[r2SCAN+rVV10] orthorhombic germanium disulfide, at 600 K: frequency below which heat is carried (50%) = 37 cm-1, frequency below which heat is carried (90%) = 204 cm-1
[r2SCAN] smithsonite (zinc carbonate) (R-3c), at 600 K: frequency below which heat is carried (50%) = 97 cm-1, frequency below which heat is carried (90%) = 306 cm-1
[r2SCAN+rVV10] Ba8 S1 Se3 Te4 (R-3m), at 600 K: frequency below which heat is carried (50%) = 38 cm-1, frequency below which heat is carried (90%) = 80 cm-1
[r2SCAN+U] Ba1 O6 W2 (C2/m), at 600 K: frequency below which heat is carried (50%) = 52 cm-1, frequency below which heat is carried (90%) = 312 cm-1
[r2SCAN] SrHfO3 (R-3), at 300 K: frequency below which heat is carried (50%) = 49 cm-1, frequency below which heat is carried (90%) = 132 cm-1
[r2SCAN+rVV10] As3 Ga3 In2 S3 (Pmm2), at 600 K: frequency below which heat is carried (50%) = 50 cm-1, frequency below which heat is carried (90%) = 122 cm-1
[r2SCAN] Bi2 Br1 Eu1 O4 (P4/mmm), at 300 K: frequency below which heat is carried (50%) = 57 cm-1, frequency below which heat is carried (90%) = 289 cm-1
[r2SCAN] Cu1 La1 P2 Zn1 (P3m1), at 600 K: frequency below which heat is carried (50%) = 59 cm-1, frequency below which heat is carried (90%) = 100 cm-1
[r2SCAN] Ag2 Cd1 S3 Se1 Si1 (Cm), at 300 K: frequency below which heat is carried (50%) = 24 cm-1, frequency below which heat is carried (90%) = 93 cm-1
[r2SCAN] F2 Fe2 O1 Se2 Sr2 (I4/mmm), at 600 K: frequency below which heat is carried (50%) = 71 cm-1, frequency below which heat is carried (90%) = 224 cm-1
[r2SCAN] La4 O4 S2 Se1 (Amm2), at 300 K: frequency below which heat is carried (50%) = 55 cm-1, frequency below which heat is carried (90%) = 141 cm-1
[r2SCAN+U] Ni1 O7 P2 Zn1 (P-1), at 600 K: frequency below which heat is carried (50%) = 63 cm-1, frequency below which heat is carried (90%) = 281 cm-1
[r2SCAN] La3CuO6 (P2/m), at 300 K: frequency below which heat is carried (50%) = 56 cm-1, frequency below which heat is carried (90%) = 248 cm-1
[r2SCAN] B5 Ba2 Li1 O10 (P21/m), at 300 K: frequency below which heat is carried (50%) = 58 cm-1, frequency below which heat is carried (90%) = 397 cm-1
[r2SCAN+U] KFeCl3 (Pnma), at 300 K: frequency below which heat is carried (50%) = 43 cm-1, frequency below which heat is carried (90%) = 121 cm-1
[r2SCAN+rVV10] Al2 Ba1 Te4 (P4/nbm), at 600 K: frequency below which heat is carried (50%) = 32 cm-1, frequency below which heat is carried (90%) = 289 cm-1
[r2SCAN+rVV10] GdOBr (P4/nmm), at 600 K: frequency below which heat is carried (50%) = 68 cm-1, frequency below which heat is carried (90%) = 417 cm-1
[r2SCAN] F1 O2 Sb1 (Cc), at 300 K: frequency below which heat is carried (50%) = 76 cm-1, frequency below which heat is carried (90%) = 136 cm-1
[r2SCAN] Ca2 Ge2 O10 Ti1 Zr1 (P-1), at 600 K: frequency below which heat is carried (50%) = 83 cm-1, frequency below which heat is carried (90%) = 521 cm-1
[r2SCAN] Bi2 Br1 Er1 O4 (P4/mmm), at 300 K: frequency below which heat is carried (50%) = 58 cm-1, frequency below which heat is carried (90%) = 294 cm-1
[r2SCAN+U] Ba4NiO6 (R-3c), at 600 K: frequency below which heat is carried (50%) = 43 cm-1, frequency below which heat is carried (90%) = 179 cm-1
[r2SCAN+rVV10] Ba1 Mg1 S2 (Pmmn), at 600 K: frequency below which heat is carried (50%) = 49 cm-1, frequency below which heat is carried (90%) = 245 cm-1
[r2SCAN+U] CaZnCo2F8 (Cmmm), at 300 K: frequency below which heat is carried (50%) = 71 cm-1, frequency below which heat is carried (90%) = 213 cm-1
[r2SCAN+rVV10] Al1 In3 Sb4 (I-42m), at 600 K: frequency below which heat is carried (50%) = 27 cm-1, frequency below which heat is carried (90%) = 66 cm-1